DFT results

The Mg<sub>Si</sub>–H<sub>i</sub> complex in alpha-quartz SiO<sub>2</sub> in #154 (charge 0, spin 1/2, about C1 symmetry, nucleus: O with 2 Si at 1.61 to 1.62 Å, 5.06 Å from the atom with the most spin) was studied in r2SCAN on HSE06 geometries (remark: in a test radical the isotropic part was over 25% off the all-electron value), where its ¹⁷O isotropic hyperfine coupling constant equals -8.58 MHz and its ¹⁷O anisotropic HFCC A<sub>aniso</sub> (A∥ = A<sub>iso</sub> + 2A_aniso) equals -8.11 MHz.